DFT results

NiCoSi4 (P4/mmm) | SevenNet-0 (machine-learned potential) | formation energy -0.44 eV/atom
In4Ga2As2PSb3 (C2) | LDA | formation energy -0.17 eV/atom
matlockite (PbFCl) (P4/nmm) | PBE+SOC | formation energy -1.70 eV/atom [experiment: formation enthalpy = -534.7 kJ/mol (298 K)]
Sn3ZrSe8, 2D sheet | PBEsol | formation energy -0.54 eV/atom
AlNbHfC (P-3m1) | r²SCAN (remark: doubtful: it includes the strain energy of another functional's geometry) | formation energy -0.70 eV/atom
FeB-type NiY (Pnma) | PBEsol | formation energy -0.43 eV/atom
NbW3Te3SSe4, sheet | r²SCAN | formation energy -0.51 eV/atom
SnTaSi8C10 (Pm) | MACE-MPA-0 (machine-learned potential) | formation energy -0.05 eV/atom
In4PSb3 (Pmm2) | SCAN (remark: doubtful: it includes the strain energy of another functional's geometry) | formation energy -0.19 eV/atom
K2RbAu3Sb2 (R3m) | PBEsol | formation energy -0.40 eV/atom
SnSi2CGe2 (Imm2) | optB88-vdW (remark: doubtful: it includes the strain energy of another functional's geometry) | formation energy 0.40 eV/atom
WP (I41md) | PET-OMat-S (machine-learned potential) | formation energy -0.37 eV/atom
PdIrSi2 (Pmn21) | r²SCAN (remark: doubtful: it includes the strain energy of another functional's geometry) | formation energy -0.66 eV/atom
Re3WS6Se2 (P3m1) | PBE+D3(BJ) | formation energy -0.45 eV/atom
InY3P4 (Pm-3m) | SCAN (remark: doubtful: it includes the strain energy of another functional's geometry) | formation energy -1.35 eV/atom
2H-WTe2 (P63/mmc) | PBE+rVV10L (remark: doubtful: it includes the strain energy of another functional's geometry) | formation energy -0.06 eV/atom [experiment: WTe2 (Pmn21): formation enthalpy = -38 kJ/mol (single crystal, 298.15 K, fluorine combustion calorimetry)]